Sr4Pt [P2/m]
functional: r²SCAN+SOC
volume: 46 Å³ per atom

La4CSeS2 [P2/m, No. 10]
functional: LAK
density of states within about 0.2 eV of the Fermi level: 0.337 states/eV per atom

Ga4In3P6As [R3m, No. 160], (0001) biaxial strain, ε = -1.5%
functional: PBEsol
lowest optical phonon at the zone centre (negative if imaginary): 33.59 cm⁻¹

AlAuS2 [R-3m, No. 166]
functional: SG4
volume: 19 Å³ per atom

Si3CN4 [Pm, No. 6]
functional: PBEsol
volume: 11 Å³ per atom

W3NbGeSi7 [P4mm]
functional: PBEsol
density: 9.170 g/cm³
mean distance to the nearest neighbour: 2.614 Å
lattice constant a: 3.222 Å
lattice constant c: 15.94 Å
mean distance from the Nb site to its 10 nearest neighbours: 2.687 Å

PtLaMgGe2 [I-4m2, No. 119]
functional: HSE06
formation energy: -0.9 eV per atom

La4O4TeS [Cmmm, No. 65], (100) biaxial strain, ε = +0.8%
functional: r2SCAN
energy relative to the unstrained cell: 1.223 meV/atom
mean in-plane stress, positive in tension: 1.138 GPa

PdCoZr4 [P4/mmm, No. 123]
functional: PBEsol
lowest optical phonon at the zone centre (negative if imaginary): 64.65 cm⁻¹

Zr2PdSb3 [P-4m2]
functional: r²SCAN+SOC
volume: 23 Å³ per atom

CsRb2ReO4 [I-4]
functional: r²SCAN+rVV10
formation energy: -1.8 eV per atom

SrSiN2 [I-42d]
functional: HSE06
formation energy: -1.2 eV per atom

ZnBeSeTe [R3m, No. 160]
functional: r2SCAN
lowest optical phonon at the zone centre (negative if imaginary): 64.78 cm⁻¹
mean lattice thermal conductivity at 300 K: 20.64 W/(m K)
lattice thermal conductivity across the c axis at 300 K: 21.92 W/(m K)
mean lattice thermal conductivity at 300 K with a single isotope of each element: 22.54 W/(m K)

HgZnSe2 [P3m1]
functional: Stillinger-Weber (force field)
bulk modulus: 59 GPa

GaAl2As3 [I-4m2], +1% uniaxial strain along [001]
functional: PBE0
calculated smallest direct gap: 2.753 eV

ordered ScP0.25As0.75 [Cmmm, No. 65]
functional: PBEsol
remark: without LO-TO splitting
highest zone-center phonon frequency: 297 cm⁻¹